DFT results

RPBE ΔSCF on r²SCAN+rVV10 geometries run on TiN(111), with a full layer of NH in the places of the next N, surface Ti atom (bonded to 5 N, and to O of the adsorbate; 1.1 Å below the adsorbate-free surface's top heavy atom; one of 3 alike) beside reacted CO2 (turned into CHNO2 (with NH from the slab, on Ti)), coverage 1.08 per nm² (remark: its lab check passed, but had no case like this; an idealized termination; other products may be lower) finished: titanium 2p3/2 core-electron binding energy shift (ΔCEBE) from the same level in the substrate = 0.09 eV
RPBE ΔSCF on r²SCAN+rVV10 geometries run on bare C54-TiSi2(001), surface Ti atom (bonded to 7 Si, and to F of the adsorbate; level with the adsorbate-free surface's top heavy atom) beside reacted SF4 (split into S (on Si and Ti), 3 × F (on Ti) and F (on Si and Ti)), coverage 0.64 per nm² (remark: its lab check passed, but had no case like this; the thin slab distorts; the surface is metastable, as it has a lower form; other products may be lower) finished: titanium 2p3/2 core-electron binding energy shift (ΔCEBE) from the same level in the substrate = 0.49 eV